{"formula": "wolfram", "sg": "Im-3m", "case": "Re on W's site at the 1/2⟨111⟩ screw dislocation, b = 1/2⟨111⟩, line direction ⟨111⟩, defect spacing of 8.2 Å along the line", "xc": "GGA-PBEsol", "nearest-neighbor distance of Re in the bulk [angstrom]": 2.73, "Löwdin charge of Re in the bulk [e]": 0.23}